Computed values

According to LAK on r2SCAN geometries, an O atom (bonded to 3 In and 1 Zn; 2.37 Å from the defect) at an O vacancy holding one H (charge -1; as H on metal; the missing O was bonded to 2 In, 1 Ga and 1 Zn; nearest metals Zn at 1.8 Å, Ga at 2.0 Å, In at 2.2 Å, In at 2.6 Å and In at 3.3 Å) in amorphous mixed oxide of indium, gallium and zinc in the atomic proportions 3:2:1 (remark: such values missed their lab check; a learned potential made the glass; it may ionize in a larger cell; metals trap two of the electrons, and in HSE06 such forms are almost never as stable as charge +1; includes a lasting rearrangement of the glass) has a ¹⁷O quadrupole coupling constant (C_Q) of -2.42 MHz.
According to HSE06 on r2SCAN geometries, an O atom (bonded to 3 Ga; 2.56 Å from the defect) at an O vacancy (charge 0; the missing O was bonded to 3 Ga; nearest metals Ga at 1.7 Å, Ga at 1.7 Å, Ga at 2.1 Å, Ga at 3.1 Å and Ga at 3.2 Å) in amorphous Ga2O3 (a-Ga2O3) (remark: such values missed their lab check; a learned potential made the glass) has a ¹⁷O quadrupole coupling constant (C_Q) of 5.64 MHz.
At the HSE06 on r2SCAN geometries level, an O atom (bonded to 2 Ga and 1 Zn at 1.85 to 1.94 Å) in amorphous Ga-Zn-O with Ga:Zn = 2:1 (defect-free, quenched sample 4) (remark: such values missed their lab check; a learned potential made the glass) shows a ¹⁷O quadrupole coupling constant (C_Q) of 5.84 MHz.
At the r²SCAN level, an O atom (bonded to 3 Ga at 1.85 to 1.86 Å) in amorphous In-Ga oxide (In:Ga = 1:5) (defect-free, quenched sample 7) (remark: such values missed their lab check; a learned potential made the glass) shows a ¹⁷O quadrupole coupling constant (C_Q) of 6.86 MHz and an asymmetry parameter η of the electric field gradient tensor of 0.44.
According to HSE06 on r2SCAN geometries, an O atom (bonded to 2 Ga and 1 Zn at 1.84 to 2.16 Å) in amorphous In-Ga-Zn oxide (In:Ga:Zn = 1:3:6) (defect-free, quenched sample 5) (remark: such values missed their lab check; a learned potential made the glass; the sign means little, as η is near 1) has a ¹⁷O quadrupole coupling constant (C_Q) of 4.63 MHz.
According to HSE06 on r2SCAN geometries, an O atom (bonded to 3 In and 1 Ga; 3.02 Å from the defect) at an O vacancy holding two H (charge +2; as one H on metal and a hydroxyl; the missing O was bonded to 3 In and 1 Zn; nearest metals In at 2.1 Å, In at 2.2 Å, Zn at 2.7 Å, In at 2.7 Å and Zn at 2.9 Å) in amorphous mixed oxide of indium, gallium and zinc in the atomic proportions 3:1:1 (remark: such values missed their lab check; a learned potential made the glass) has a ¹⁷O quadrupole coupling constant (C_Q) of -1.30 MHz.
According to LAK on r2SCAN geometries, an O atom (bonded to 2 In and 1 Ga; 3.23 Å from the defect) at an O vacancy holding two H (charge 0; as two H on metals; the missing O was bonded to 2 Ga and 1 Zn; nearest metals Ga at 1.6 Å, Ga at 2.1 Å, Zn at 2.1 Å, Ga at 3.2 Å and In at 3.5 Å) in amorphous In-Ga-Zn oxide (In:Ga:Zn = 10:1:1) (remark: such values missed their lab check; a learned potential made the glass; includes a lasting rearrangement of the glass) has a ¹⁷O quadrupole coupling constant (C_Q) of 4.57 MHz.
At the HSE06 on r2SCAN geometries level, an O atom (bonded to 3 In and 1 Ga at 1.89 to 2.28 Å) in amorphous In-Ga-O with In:Ga = 3:1 (defect-free, quenched sample 6) (remark: such values missed their lab check; a learned potential made the glass) shows a ¹⁷O quadrupole coupling constant (C_Q) of 1.64 MHz.
At the LAK on r2SCAN geometries level, an O atom (bonded to 2 In and 1 Ga; 3.92 Å from the defect) at an O vacancy (charge +2; the missing O was bonded to 2 In and 1 Ga; nearest metals In at 1.6 Å, Ga at 2.6 Å, In at 2.6 Å, Ga at 3.1 Å and Ga at 3.6 Å) in amorphous In-Ga-O with In:Ga = 1:2 (remark: such values missed their lab check; a learned potential made the glass; includes a lasting rearrangement of the glass) shows a ¹⁷O quadrupole coupling constant (C_Q) of 3.84 MHz.
At the r²SCAN level, an O atom (bonded to 4 In at 2.10 to 2.31 Å) in amorphous In-Zn oxide (In:Zn = 5:1) (defect-free, quenched sample 6) (remark: such values missed their lab check; a learned potential made the glass) shows a ¹⁷O quadrupole coupling constant (C_Q) of -2.08 MHz and an asymmetry parameter η of the electric field gradient tensor of 0.75.
According to LAK on r2SCAN geometries, an O atom (bonded to 1 In and 2 Ga; 3.05 Å from the defect) at interstitial H (charge -1; as a hydroxyl; nearest metals In at 2.5 Å, In at 2.7 Å, In at 2.7 Å, In at 2.7 Å and In at 2.8 Å) in amorphous In-Ga-O with In:Ga = 2:1 (remark: such values missed their lab check; a learned potential made the glass; metals trap two of the electrons, and in HSE06 such forms are almost never as stable as charge +1; includes a lasting rearrangement of the glass) has a ¹⁷O quadrupole coupling constant (C_Q) of 4.54 MHz.
According to r²SCAN, an O atom (bonded to 3 In; 2.90 Å from the defect) at an O vacancy with one H 2.3 Å away (charge -1; as H on metal; the missing O was bonded to 2 In and 1 Ga; the metals nearest to the vacant site are Ga at 1.4 Å, In at 1.8 Å, In at 2.2 Å, Ga at 3.3 Å and Zn at 3.5 Å) in amorphous InGaZnO4 (cooled at 3 K/ps) (remark: such values missed their lab check; a learned potential made the glass; metals trap two of the electrons, and in HSE06 such forms are almost never as stable as charge +1) has a ¹⁷O quadrupole coupling constant (C_Q) of 4.82 MHz and an asymmetry parameter η of the electric field gradient tensor of 0.51.
According to r²SCAN, an O atom (bonded to 4 In; 3.67 Å from the defect) at interstitial H (charge +1; as a hydroxyl; nearest metals In at 2.6 Å, In at 2.6 Å, In at 2.6 Å, In at 2.7 Å and In at 2.8 Å) in amorphous In2O3 (a-In2O3) (remark: such values missed their lab check; a learned potential made the glass) has a ¹⁷O quadrupole coupling constant (C_Q) of -1.86 MHz and an asymmetry parameter η of the electric field gradient tensor of 0.78.
At the r²SCAN level, an O atom (bonded to 3 In and 1 Zn at 1.94 to 2.20 Å) in amorphous In-Zn oxide (In:Zn = 2:1) (defect-free, quenched sample 6) (remark: such values missed their lab check; a learned potential made the glass) shows a ¹⁷O quadrupole coupling constant (C_Q) of 2.25 MHz and an asymmetry parameter η of the electric field gradient tensor of 0.71.
According to r²SCAN, an O atom (bonded to 2 In, 1 Ga and 1 Zn at 1.97 to 2.17 Å) in amorphous mixed oxide of indium, gallium and zinc in the atomic proportions 1:2:1 (defect-free, quenched sample 8) (remark: such values missed their lab check; a learned potential made the glass) has a ¹⁷O quadrupole coupling constant (C_Q) of 2.41 MHz and an asymmetry parameter η of the electric field gradient tensor of 0.69.
According to HSE06 on r2SCAN geometries, an O atom (bonded to 3 In and 1 Zn; 3.58 Å from the defect) at interstitial H (charge -1; as a hydroxyl; nearest metals Zn at 2.5 Å, Zn at 2.6 Å, Ga at 2.7 Å, In at 2.9 Å and Zn at 3.0 Å) in amorphous mixed oxide of indium, gallium and zinc in the atomic proportions 1:1:2 (remark: such values missed their lab check; a learned potential made the glass; metals trap two of the electrons, and in HSE06 such forms are almost never as stable as charge +1; includes a lasting rearrangement of the glass) has a ¹⁷O quadrupole coupling constant (C_Q) of -3.08 MHz.
According to HSE06 on r2SCAN geometries, an O atom (bonded to 1 In, 1 Ga and 1 Zn at 1.82 to 2.13 Å) in amorphous In-Ga-Zn oxide (In:Ga:Zn = 2:3:1) (defect-free, quenched sample 5) (remark: such values missed their lab check; a learned potential made the glass) has a ¹⁷O quadrupole coupling constant (C_Q) of -4.36 MHz.
According to LAK on r2SCAN geometries, an O atom (bonded to 2 Ga and 1 Zn; 3.01 Å from the defect) at an O vacancy holding one H (charge -1; as H on metal; the missing O was bonded to 2 Ga and 1 Zn; nearest metals Ga at 1.4 Å, Ga at 1.6 Å, Zn at 1.7 Å, Zn at 3.2 Å and Zn at 3.3 Å) in amorphous Ga-Zn-O with Ga:Zn = 1:5 (remark: such values missed their lab check; a learned potential made the glass; it may ionize in a larger cell; metals trap two of the electrons, and in HSE06 such forms are almost never as stable as charge +1) has a ¹⁷O quadrupole coupling constant (C_Q) of 4.65 MHz.
At the LAK on r2SCAN geometries level, an O atom (bonded to 3 Ga; 3.29 Å from the defect) at an O vacancy holding two H (charge +2; as one H on metal and a hydroxyl; the missing O was bonded to 2 Ga and 1 Zn; nearest metals Ga at 1.9 Å, Ga at 2.2 Å, Zn at 2.6 Å, Ga at 3.0 Å and Ga at 3.6 Å) in amorphous In-Ga-Zn oxide (In:Ga:Zn = 1:4:1) (remark: such values missed their lab check; a learned potential made the glass) shows a ¹⁷O quadrupole coupling constant (C_Q) of 5.80 MHz.
According to HSE06 on r2SCAN geometries, an O atom (bonded to 2 In and 2 Zn; 3.55 Å from the defect) at interstitial H (charge -1; as a hydroxyl; nearest metals In at 2.7 Å, Zn at 2.7 Å, Ga at 2.8 Å, Zn at 2.8 Å and Zn at 3.3 Å) in amorphous In-Ga-Zn oxide (In:Ga:Zn = 5:1:6) (remark: such values missed their lab check; a learned potential made the glass; it may ionize in a larger cell; metals trap two of the electrons, and in HSE06 such forms are almost never as stable as charge +1) has a ¹⁷O quadrupole coupling constant (C_Q) of -2.32 MHz.
At the r²SCAN level, an O atom (bonded to 1 In, 1 Ga and 1 Zn at 1.92 to 2.05 Å) in amorphous mixed oxide of indium, gallium and zinc in the atomic proportions 1:3:2 (defect-free, quenched sample 8) (remark: such values missed their lab check; a learned potential made the glass) shows a ¹⁷O quadrupole coupling constant (C_Q) of 3.57 MHz and an asymmetry parameter η of the electric field gradient tensor of 0.72.
According to HSE06 on r2SCAN geometries, an O atom (bonded to 2 In and 2 Zn; 3.32 Å from the defect) at an O vacancy holding one H (charge +1; as H on metal; the missing O was bonded to 4 Zn; nearest metals Zn at 1.9 Å, Zn at 2.0 Å, Zn at 2.2 Å, Zn at 2.3 Å and Zn at 2.7 Å) in amorphous In-Zn-O with In:Zn = 1:5 (remark: such values missed their lab check; a learned potential made the glass) has a ¹⁷O quadrupole coupling constant (C_Q) of -2.71 MHz.
According to LAK on r2SCAN geometries, an O atom (bonded to 3 In; 3.33 Å from the defect) at an O vacancy holding two H (charge +2; as one H on metal and a hydroxyl; the missing O was bonded to 2 In and 1 Ga; nearest metals Ga at 1.8 Å, In at 2.3 Å, In at 2.9 Å, In at 3.7 Å and Ga at 3.7 Å) in amorphous In-Ga-O with In:Ga = 1:1 (remark: such values missed their lab check; a learned potential made the glass) has a ¹⁷O quadrupole coupling constant (C_Q) of 5.33 MHz.
At the HSE06 on r2SCAN geometries level, an O atom (bonded to 1 In and 3 Zn; 3.12 Å from the defect) at an O vacancy (charge +2; the missing O was bonded to 2 In and 2 Zn; nearest metals Zn at 2.2 Å, In at 2.5 Å, In at 2.6 Å, Zn at 2.7 Å and Zn at 3.1 Å) in amorphous In-Zn-O with In:Zn = 1:2 (remark: such values missed their lab check; a learned potential made the glass) shows a ¹⁷O quadrupole coupling constant (C_Q) of 2.24 MHz.
At the r²SCAN level, an O atom (bonded to 2 In, 1 Ga and 1 Zn; 2.28 Å from the defect) at interstitial H (charge -1; as a hydroxyl; nearest metals Zn at 2.5 Å, Zn at 2.8 Å, In at 2.8 Å, In at 2.8 Å and Zn at 2.8 Å) in amorphous mixed oxide of indium, gallium and zinc in the atomic proportions 5:1:3 (remark: such values missed their lab check; a learned potential made the glass; it may ionize in a larger cell; metals trap two of the electrons, and in HSE06 such forms are almost never as stable as charge +1; includes a lasting rearrangement of the glass) shows a ¹⁷O quadrupole coupling constant (C_Q) of -1.60 MHz and an asymmetry parameter η of the electric field gradient tensor of 0.52.
At the r²SCAN level, an O atom (bonded to 3 Ga at 1.82 to 1.93 Å) (the lower in coupling of 2 such) in amorphous Ga-Zn-O with Ga:Zn = 5:1 (defect-free, quenched sample 3) (remark: such values missed their lab check; a learned potential made the glass; the sign means little, as η is near 1) shows a ¹⁷O quadrupole coupling constant (C_Q) of 4.47 MHz and an asymmetry parameter η of the electric field gradient tensor of 0.96.
At the r²SCAN level, an O atom (bonded to 3 In; to 3 In and 1 Zn without the defect; 2.77 Å from the defect) at two interstitial H from a split H2 (charge 0; as one H on metal and a hydroxyl; the metals nearest to either H are In at 1.8 Å, In at 2.6 Å, In at 2.6 Å, In at 2.6 Å and In at 2.7 Å) in amorphous mixed oxide of indium, gallium and zinc in the atomic proportions 4:1:1 (remark: such values missed their lab check; a learned potential made the glass) shows a ¹⁷O quadrupole coupling constant (C_Q) of 4.95 MHz and an asymmetry parameter η of the electric field gradient tensor of 0.41.
According to r²SCAN, an O atom (bonded to 2 In, 1 Ga and 1 Zn; 2.88 Å from the defect) at an O vacancy holding one H (charge -1; as H on metal; the missing O was bonded to 2 In and 2 Zn; nearest metals In at 2.0 Å, Zn at 2.0 Å, In at 2.1 Å, Zn at 2.3 Å and Ga at 3.4 Å) in amorphous mixed oxide of indium, gallium and zinc in the atomic proportions 2:1:2 (remark: such values missed their lab check; a learned potential made the glass; it may ionize in a larger cell; metals trap two of the electrons, and in HSE06 such forms are almost never as stable as charge +1) has a ¹⁷O quadrupole coupling constant (C_Q) of 2.94 MHz and an asymmetry parameter η of the electric field gradient tensor of 0.58.
At the r²SCAN level, an O atom (bonded to 4 In; 3.29 Å from the defect) at interstitial H (charge -1; as a hydroxyl; nearest metals Zn at 2.5 Å, Zn at 2.7 Å, In at 2.8 Å, In at 2.8 Å and In at 3.0 Å) in amorphous In-Zn-O with In:Zn = 1:1 (remark: such values missed their lab check; a learned potential made the glass; it may ionize in a larger cell; metals trap two of the electrons, and in HSE06 such forms are almost never as stable as charge +1) shows a ¹⁷O quadrupole coupling constant (C_Q) of 2.11 MHz and an asymmetry parameter η of the electric field gradient tensor of 0.60.
According to r²SCAN, an O atom (bonded to 2 In, 1 Ga and 1 Zn at 1.83 to 2.42 Å) in amorphous In-Ga-Zn oxide (In:Ga:Zn = 2:1:3) (defect-free, quenched sample 7) (remark: such values missed their lab check; a learned potential made the glass) has a ¹⁷O quadrupole coupling constant (C_Q) of -2.58 MHz and an asymmetry parameter η of the electric field gradient tensor of 0.30.
According to r²SCAN, an O atom (bonded to 2 In and 2 Zn; 3.93 Å from the defect) at an O vacancy holding one H (charge -1; as H on metal; the missing O was bonded to 3 In and 1 Zn; nearest metals In at 1.6 Å, In at 2.0 Å, Zn at 2.3 Å, In at 2.7 Å and In at 3.6 Å) in amorphous In-Zn-O with In:Zn = 1:3 (remark: such values missed their lab check; a learned potential made the glass; it may ionize in a larger cell; metals trap two of the electrons, and in HSE06 such forms are almost never as stable as charge +1) has a ¹⁷O quadrupole coupling constant (C_Q) of 2.89 MHz and an asymmetry parameter η of the electric field gradient tensor of 0.74.
At the HSE06 on r2SCAN geometries level, an O atom (bonded to 1 In, 1 Ga and 1 Zn; 3.35 Å from the defect) at interstitial H (charge +1; as a hydroxyl; nearest metals Ga at 2.4 Å, Ga at 2.6 Å, Ga at 2.8 Å, In at 3.1 Å and Zn at 3.1 Å) in amorphous mixed oxide of indium, gallium and zinc in the atomic proportions 2:1:1 (remark: such values missed their lab check; a learned potential made the glass) shows a ¹⁷O quadrupole coupling constant (C_Q) of 4.46 MHz.